With r²SCAN+D3(BJ), we obtain for KLiRhF6 (P312) (remark: doubtful) a harmonic mean of the directional hole effective masses of 7.464 m_0. With MACE-MPA-0 (machine-learned potential), we obtain for Mn4Ga4Al3In (Imm2) a volume of 17.1 Å³ per atom. Calculations on ScPt2Zn (11-20) (P63/mmc, #194) (10.6-Å-thick slab) with HSE06 yield a DOS within ~0.2 eV of EF of 0.393 states/eV per atom. With HSE06, we obtain for a substitutional Ca impurity at the Cd site in chalcopyrite CdSnP2 (I-42d, #122) (1 of 8 replaced) (remark: doubtful: it includes the strain energy of another functional's geometry) an energy of substitution of -1.14 eV. With revTPSS, we obtain for Li2Al2SeS3 (C2, #5) (remark: doubtful: it includes the strain energy of another functional's geometry) a mixing enthalpy with respect to I-42d LiAlS2 and I-42d LiAlSe2 of 3.532 meV per atom. With HSE06, we obtain for CdHg3Se2Te2 (11-20) (R3m, #160) (8.9-Å-thick slab) an ionization potential (IP) of 5.63 eV. With AM05, we obtain for UNi4Al (F-43m, #216) a DOS within ~0.4 eV of EF of 1.710 states/eV per atom. With LDA, we obtain for the (100) surface of YSc4N5 (I4/m) (7.2 Å film) an EA of 3.27 eV. Calculations on HfFe4Ge2 (100) (P42/mnm, #136) (10.4-Å-thick slab) with r2SCAN yield a WF of 4.39 eV. Calculations on TiRu3Al2 (Cmmm, #65) with r²SCAN-L (remark: doubtful: it includes the strain energy of another functional's geometry) yield a ΔEf of -0.75 eV/atom. Calculations on Cd substituting for As in Cu3AsS4 (Pmn21) (1 in 4) with PBEsol yield a computed energy of the lowest unoccupied state relative to the highest occupied state of 0.000 eV. With r2SCAN, we obtain for Pd2ZnIn (110) (Fm-3m, #225) (4.4-Å-thick slab) a WF of 4.44 eV. With PET-OMAD-S (machine-learned potential), we obtain for the (11-20) surface of SrMgPt2Si2 (P-3m1) (8.5 Å film) a surface energy per unit area of 1.12 J m-2. Calculations on Sr6AlInO2 (Fm-3m, #225) with vdW-DF-cx yield a volume of 27.2 Å³ per atom. Calculations on a neutral vacant Se site in NbBSe (R-3m, #166) (24 atoms per supercell) with r²SCAN+D3(BJ) yield a DOS within ~0.4 eV of EF of 0.242 states/eV per atom. Calculations on La4Br5Cl (010) (C2/m, #12) (4.0-Å-thick slab) with HSE06 yield a computed bandgap of 0.72 eV. Calculations on a substitutional Ni impurity at the Fe site in Heusler FeCo2Ge (Fm-3m, #225) (25% Ni doping) with HSE06 yield a DOS within ~0.4 eV of EF of 0.128 states/eV per atom, a DOS spin polarization near EF of 88.12 %, a total spin magnetic moment of the cell of 22 Bohr magnetons and a max. atomic spin moment ms of 3.311 Bohr magnetons. Calculations on a substitutional Cd impurity at the In site (site 5 of 8) in In8PAs3Sb4 (Pmm2, #25) (6.25% Cd doping) with HSE06 yield a computed width of the largest electronic gap close to EF of 0.294 eV and a computed energy of the lowest unoccupied state relative to the highest occupied state of 0.000 eV. With PBEsol0, we obtain for BaB6 (Pm-3m, #221) a computed width of the largest electronic gap close to EF of 1.009 eV and a computed energy of the lowest unoccupied state relative to the highest occupied state of 1.009 eV. With SCAN, we obtain for Al2SeS2 (Cc, #9) (remark: doubtful: it includes the strain energy of another functional's geometry) a ΔEf of -1.18 eV/atom. Calculations on a neutral Pt-on-Mg antisite (next to 4 Mg and 8 Pt) in Mg3Pt4Zn (I4/mmm) (32-atom cell) with PBEsol yield a DOS within ~0.4 eV of EF of 0.279 states/eV per atom. With MACE-MPA-0 (machine-learned potential), we obtain for Pd2NiSn4 (R-3m) a wavenumber of the lowest-lying optical phonon at the Brillouin zone centre (negative if imaginary) of 61.67 cm-1. Calculations on a substitutional Mo impurity at the Sb site (site 2 of 2) in La8Sb5Te (I-4, #82) (1 of 10 replaced) with r²SCAN+SOC (remark: doubtful: it includes the strain energy of another functional's geometry) yield an energy of substitution of 4.45 eV. Calculations on CdSbO2Cl (P21/m, #11) with r2SCAN yield a shortest interatomic distance of 1.989 angstrom.